Simulation summary

crystal & space group & system & theory & average volume per atom [Å^3/atom] \\
\hline
TiTa5Ru6 & P2/m & -2% biaxial strain in the (010) plane & MACE-MPA-0 (machine-learned potential) & 15.5 \\